Calculated properties

Crystal; Space group; Method; Result; experiment
NbSeS; No. 186; r2SCAN+rVV10; "shear elastic modulus 30.5 GPa; Young's modulus 75.3 GPa; transverse contraction ratio 0.24; ρ_calc 5.41 g/cc; inverse volume compressibility 35.4 GPa; elastic anisotropy index Aᵁ 4.1"; -
Hf2La2O5S2; No. 139; r²SCAN; "shear elastic modulus 57.1 GPa; Young's modulus 150 GPa; transverse contraction ratio 0.31; ρ_calc 6.62 g/cc; inverse volume compressibility 130 GPa; elastic anisotropy index Aᵁ 0.69"; -
titanium cobalt antimonide (Ti10CoSb5); No. 97; r²SCAN; "shear elastic modulus 67.0 GPa; Young's modulus 171 GPa; transverse contraction ratio 0.27; ρ_calc 6.67 g/cc; inverse volume compressibility 124 GPa; elastic anisotropy index Aᵁ 0.30"; -
Li-La-Bi compound Li3LaBi2; No. 164; r²SCAN; "shear elastic modulus 28.8 GPa; Young's modulus 69.3 GPa; transverse contraction ratio 0.20; ρ_calc 6.50 g/cc; inverse volume compressibility 39.0 GPa; elastic anisotropy index Aᵁ 1.2"; -
yttrium bismuth selenide (Y5BiSe4); No. 12; r2SCAN+rVV10; "shear elastic modulus 38.6 GPa; Young's modulus 99.6 GPa; transverse contraction ratio 0.29; ρ_calc 6.42 g/cc; inverse volume compressibility 79.2 GPa; elastic anisotropy index Aᵁ 2.8"; -
langbeinite K2Ni2S3O12; -; r2SCAN+U; "shear elastic modulus 40.3 GPa; Young's modulus 101 GPa; transverse contraction ratio 0.25; ρ_calc 3.36 g/cc; inverse volume compressibility 67.1 GPa; elastic anisotropy index Aᵁ 0.03"; -
C10H6Cl4O2P2; No. 4; r2SCAN+rVV10; "shear elastic modulus 5.5 GPa; Young's modulus 14.2 GPa; transverse contraction ratio 0.29; ρ_calc 1.83 g/cc; inverse volume compressibility 11.3 GPa; elastic anisotropy index Aᵁ 0.80"; -
scandium nickel germanide (ScNi6Ge4); No. 187; r²SCAN; "shear elastic modulus 57.0 GPa; Young's modulus 154 GPa; transverse contraction ratio 0.35; ρ_calc 7.96 g/cc; inverse volume compressibility 169 GPa; elastic anisotropy index Aᵁ 0.14"; -
InTi4C2Sb; No. 187; r²SCAN; "shear elastic modulus 89.9 GPa; Young's modulus 222 GPa; transverse contraction ratio 0.24; ρ_calc 6.26 g/cc; inverse volume compressibility 140 GPa; elastic anisotropy index Aᵁ 0.04"; -
lithium iron nitride (Li3FeN2); No. 72; r²SCAN; "shear elastic modulus 75.5 GPa; Young's modulus 179 GPa; transverse contraction ratio 0.18; ρ_calc 3.16 g/cc; inverse volume compressibility 93.6 GPa; elastic anisotropy index Aᵁ 0.91"; -
Sr4SiP4; P42/nmc; r2SCAN+rVV10; "shear elastic modulus 32.8 GPa; Young's modulus 81.6 GPa; transverse contraction ratio 0.24; ρ_calc 3.49 g/cc; inverse volume compressibility 53.2 GPa; elastic anisotropy index Aᵁ 0.20"; -
C6H7IO3; No. 4; r2SCAN+rVV10; "shear elastic modulus 7.2 GPa; Young's modulus 18.7 GPa; transverse contraction ratio 0.29; ρ_calc 2.36 g/cc; inverse volume compressibility 14.3 GPa; elastic anisotropy index Aᵁ 3.2"; -
defect chalcopyrite Al2HgSe4; -; r²SCAN; "shear elastic modulus 21.1 GPa; Young's modulus 53.4 GPa; transverse contraction ratio 0.27; ρ_calc 5.19 g/cc; inverse volume compressibility 38.2 GPa; elastic anisotropy index Aᵁ 0.95"; "bulk modulus = 66 GPa (defect chalcopyrite, second-order Birch-Murnaghan fit, high-pressure X-ray diffraction); Al2HgSe4 (spinel, Fd-3m): density = 6.06 g/cm³ (metastable high-pressure phase, X-ray density)"
NdBe13; Fm-3c; r²SCAN; "shear elastic modulus 127 GPa; Young's modulus 277 GPa; transverse contraction ratio 0.09; ρ_calc 3.17 g/cc; inverse volume compressibility 111 GPa; elastic anisotropy index Aᵁ 0.00"; density = 3.126 g/cm³ (X-ray density)
Ca-Rh-Ga compound CaRh2Ga2; No. 139; r²SCAN; "shear elastic modulus 41.8 GPa; Young's modulus 110 GPa; transverse contraction ratio 0.32; ρ_calc 7.06 g/cc; inverse volume compressibility 99.8 GPa; elastic anisotropy index Aᵁ 0.29"; -
YZr2Sn; Cmcm; r²SCAN; "shear elastic modulus 47.3 GPa; Young's modulus 118 GPa; transverse contraction ratio 0.25; ρ_calc 6.29 g/cc; inverse volume compressibility 78.8 GPa; elastic anisotropy index Aᵁ 0.82"; -
perovskite UKO3; -; r2SCAN+U; "shear elastic modulus 71.8 GPa; transverse contraction ratio 0.29; ρ_calc 6.75 g/cc; inverse volume compressibility 146 GPa; elastic anisotropy index Aᵁ 0.86; B/G ratio 2.03"; -
ZrLaSbO6; No. 163; r²SCAN; "shear elastic modulus 55.8 GPa; Young's modulus 147 GPa; transverse contraction ratio 0.32; ρ_calc 5.69 g/cc; inverse volume compressibility 129 GPa; elastic anisotropy index Aᵁ 0.72"; -
lanthanum magnesium aluminum oxide (LaMgAl11O19); No. 186; r²SCAN; "shear elastic modulus 120 GPa; Young's modulus 301 GPa; transverse contraction ratio 0.26; ρ_calc 4.25 g/cc; inverse volume compressibility 203 GPa; elastic anisotropy index Aᵁ 0.09"; "LaMgAl11O19 (hexagonal, P63/mmc): density = 4.18 g/cm³ (single crystal); LaMgAl11O19 (magnetoplumbite, P63/mmc): Young's modulus = 304 GPa"
ScIn2CrS6; R3; r²SCAN; "shear elastic modulus 39.6 GPa; Young's modulus 103 GPa; transverse contraction ratio 0.30; ρ_calc 4.19 g/cc; inverse volume compressibility 87.2 GPa; elastic anisotropy index Aᵁ 0.05"; -
MgRu2B2; P4/mbm; r²SCAN; "shear elastic modulus 109 GPa; Young's modulus 283 GPa; transverse contraction ratio 0.30; ρ_calc 7.79 g/cc; inverse volume compressibility 232 GPa; elastic anisotropy index Aᵁ 0.54"; -
Rh-Sn compound Rh3Sn; No. 139; r²SCAN; "shear elastic modulus 86.1 GPa; Young's modulus 229 GPa; transverse contraction ratio 0.33; ρ_calc 11.7 g/cc; inverse volume compressibility 222 GPa; elastic anisotropy index Aᵁ 0.31"; -
Hf2TiAuC; P4/mmm; r²SCAN; "shear elastic modulus 116 GPa; Young's modulus 287 GPa; transverse contraction ratio 0.23; ρ_calc 12.4 g/cc; inverse volume compressibility 177 GPa; elastic anisotropy index Aᵁ 0.21"; -
C14H18N2O5Zn; C2/c; r2SCAN+rVV10; "shear elastic modulus 12.6 GPa; Young's modulus 33.5 GPa; transverse contraction ratio 0.34; ρ_calc 1.89 g/cc; inverse volume compressibility 31.4 GPa; elastic anisotropy index Aᵁ 2.9"; -